DFT results

tetragonal Ag2 Cu4 Pt1 (space group No. 139) / DFT-PBEsol / density of states within about 0.2 eV of the Fermi level 0.340 states/eV per atom / shear modulus (Hill average) 44.36 GPa / Young's modulus (Hill average) 120.7 GPa / elastic constant C11 211.4 GPa / elastic constant C12 91.82 GPa / elastic constant C13 131.3 GPa
HfZrPtSe6 (space group P3m1), +1% biaxial strain in the (0001) plane / DFT (LDA) / density of states within about 0.2 eV of the Fermi level 0.169 states/eV per atom / energy relative to the unstrained cell 2.091 meV/atom / mean in-plane stress, positive in tension 1.531 GPa
tetragonal Al1 Mo1 Nb2 (space group No. 131) / SCAN+rVV10 / density of states within about 0.2 eV of the Fermi level 1.068 states/eV per atom
tetragonal Mg1 Mn4 Se2 Te3 (space group No. 119) / DFT-PBEsol / density of states within about 0.2 eV of the Fermi level 0.388 states/eV per atom / spin polarisation near the Fermi level -62.54 % / largest spin moment on one atom 4.390 μB
orthorhombic Au5 Ti1 (space group No. 65), under 5 GPa / HSEsol / density of states within about 0.2 eV of the Fermi level 0.338 states/eV per atom / spin polarisation near the Fermi level 7.57 % / largest spin moment on one atom 0.894 μB
tetragonal Al3 Ru2 (space group No. 139), -1.5% biaxial strain parallel to (110) / DFT-HSE06 / density of states within about 0.2 eV of the Fermi level 0.179 states/eV per atom / energy relative to the unstrained cell 7.913 meV/atom / mean in-plane stress, positive in tension -6.542 GPa
cubic Au1 Cu7 (space group No. 225) / DFT (LDA) / density of states within about 0.2 eV of the Fermi level 0.307 states/eV per atom
In2Au2Pd (space group P-3m1) / DFT-HSE06 / density of states within about 0.2 eV of the Fermi level 0.306 states/eV per atom
Cu3Au-type VIr₃, under 6 GPa / HSE12+SOC / density of states within about 0.2 eV of the Fermi level 0.300 states/eV per atom / mean Fermi velocity 6.776 10⁵ m/s
orthorhombic Ba1 Bi2 Mn1 O1 Ti1 (space group No. 47) / AM05+U / density of states within about 0.2 eV of the Fermi level 0.394 states/eV per atom / spin polarisation near the Fermi level 36.51 % / largest spin moment on one atom 4.309 μB
cubic Fe2 Mn1 Si1 (space group No. 225), -1.6% biaxial strain parallel to (110) / WC / density of states within about 0.2 eV of the Fermi level 0.962 states/eV per atom / mean Fermi velocity 1.346 10⁵ m/s / spin polarisation near the Fermi level 97.91 % / largest spin moment on one atom 2.282 μB
cubic Al1 Fe1 O2 Sr6 (space group No. 225), ε_[111] = -1.5%, uniaxial / DFT (LDA) / density of states within about 0.2 eV of the Fermi level 1.232 states/eV per atom / spin polarisation near the Fermi level -53.60 % / largest spin moment on one atom 2.771 μB